With r2SCAN, we obtain for LaMnSbO [P4/nmm] (at a temperature of 600 K) a cutoff frequency for 50% of the phonon heat transport in 100 nm grains of 63 cm⁻¹ and a cutoff frequency for 90% of the phonon heat transport in 100 nm grains of 291 cm⁻¹.

Calculations on PtAu$_2$F$_6$ [P2$_1$/c] with r2SCAN + spin-orbit coupling (remark: The undoped crystal's own electrons and holes change the coefficient by 10 μV/K or more up to 10¹⁹ per cm³ at 600 K and up to 10²⁰ at 900 K, and the second set's often at heavier doping and lower temperature too. Those values hang on the gap, and on giving electrons and holes the same relaxation time. r2SCAN usually makes a gap too narrow. HSE06 gives these bands a gap of 1.52 eV) yield an undoped electrical conductivity over relaxation time along the best-conducting direction at 300 K of 5.1e-05 ×10¹⁸ per Ω m s, an undoped electrical conductivity over relaxation time along the best-conducting direction at 600 K of 0.071 ×10¹⁸ per Ω m s, an undoped electrical conductivity over relaxation time along the best-conducting direction at 900 K of 0.97 ×10¹⁸ per Ω m s, an undoped conductivity-to-relaxation-time ratio in the second most conductive principal direction at 300 K of 1.7e-05 ×10¹⁸ per Ω m s, an undoped conductivity-to-relaxation-time ratio in the second most conductive principal direction at 600 K of 0.018 ×10¹⁸ per Ω m s and an undoped conductivity-to-relaxation-time ratio in the second most conductive principal direction at 900 K of 0.21 ×10¹⁸ per Ω m s.

Calculations on Ba$_2$Sc$_2$O$_5$ [Ima2] with r2SCAN yield a computed band gap of the nonpolar reference structure of 2.81 eV.

Calculations on Ti(CO3)2 [P21/c] with r2SCAN yield an electron Fröhlich coupling constant of 2.54, an E$_b$ (electron polaron) of 242 meV, an electron polaron mass of 1.7 m₀, a dimensionless Fröhlich hole–phonon coupling constant of 3.64, a hole-polaron binding energy E$_b$ of 353 meV and a h⁺ polaron eff. mass of 4.7 m₀.

Calculations on p-type transport in Li$_8$N$_2$Se [I4$_1$md] with r2SCAN + spin-orbit coupling (remark: The holes are so heavy that they may hop rather than move in bands, which the calculation assumes) yield a S at carrier concentration 1e+18 cm⁻³ and T = 900 K of 864 uV/K, a S at carrier concentration 1e+19 cm⁻³ and T = 900 K of 666 uV/K, a S at carrier concentration 1e+20 cm⁻³ and T = 900 K of 468 uV/K and a S at carrier concentration 1e+21 cm⁻³ and T = 900 K of 266 uV/K.

Calculations on Mg4CdTe5 [P3m1] with r2SCAN yield a NLO coefficient d$_{powder}$ of 9.04 pm/V, a maximum SHG coefficient d for parallel pump and harmonic polarizations of 14.6 pm/V and a Miller's rule coefficient Δ of 0.109 pm/V.

With r2SCAN, we obtain for Mg$_6$Sn$_2$Si [Immm] (remark: may be too low, without LO-TO splitting) a maximum phonon frequency of 320 cm⁻¹.

With r2SCAN, we obtain for SrCaLaSbO6 [Pc] (remark: signs depend on the cell's orientation) an ionic part of the EO coefficient r$_{23}$ of -1.88 pm/V, an ionic part of the EO coefficient r$_{42}$ of -1.58 pm/V, an ionic part of the EO coefficient r$_{13}$ of 1.53 pm/V, an ionic part of the EO coefficient r$_{51}$ of 1.38 pm/V, an ionic part of the EO coefficient r$_{11}$ of 1.34 pm/V and an ionic part of the EO coefficient r$_{31}$ of -1.00 pm/V.